| Compound | System | Method | Remark | Result |
|---|---|---|---|---|
| amorphous InGaZnO$_4$ | O atom (bonded to 2 In, 1 Ga and 1 Zn; 3.33 Å from the defect) at interstitial H (charge +1; as a hydroxyl; nearest metals Ga at 2.5 Å, Zn at 2.5 Å, Zn at 2.7 Å, Ga at 2.8 Å and Ga at 3.0 Å) | LAK on r2SCAN geometries | such values missed their lab check; a learned potential made the glass; includes a lasting rearrangement of the glass | NQCC C_Q for ¹⁷O -2.77 MHz |
| O-deficient Sn-doped monoclinic Hf$_{0.5}$Zr$_{0.5}$O$_2$ (P21/c), 6.25% of cations replaced by Sn and 1.56% of O sites vacant without charge compensation | stress-free, one quasi-random Hf15Zr15Sn2O63 cell | r2SCAN+rVV10 | - | mean Bader charge on Sn atoms 2.04 e; mean Bader charge on Hf atoms 2.72 e; mean Bader charge on Zr atoms 2.68 e; mean Bader charge on O atoms -1.35 e |
| an isolated pair of neutral Fe and Sn atoms | lowest electronic state found, spin-unrestricted | scalar-relativistic Hartree-Fock | unlike r2SCAN's | number of unpaired electrons (n$_α$ − n$_β$) at r = 0.3 Å 2; number of unpaired electrons (n$_α$ − n$_β$) at r = 0.9 Å 4; number of unpaired electrons (n$_α$ − n$_β$) at r = 1.1 Å 4; number of unpaired electrons (n$_α$ − n$_β$) at r = 1.2 Å 4; number of unpaired electrons (n$_α$ − n$_β$) at r = 1.3 Å 6; number of unpaired electrons (n$_α$ − n$_β$) at r = 1.4 Å 6 |
| amorphous ternary oxide containing indium and zinc in a mole ratio of 2 to 1 | In atom (bonded to 6 O; 3.19 Å from the defect) at interstitial H (charge +1; as a hydroxyl; nearest metals Zn at 2.7 Å, In at 2.7 Å, In at 2.9 Å, Zn at 3.0 Å and In at 3.2 Å) | HSE06 on r2SCAN geometries | such values missed their lab check, which had only other elements; a learned potential made the glass | ¹¹⁵In quadrupolar coupling constant C_Q -170 MHz |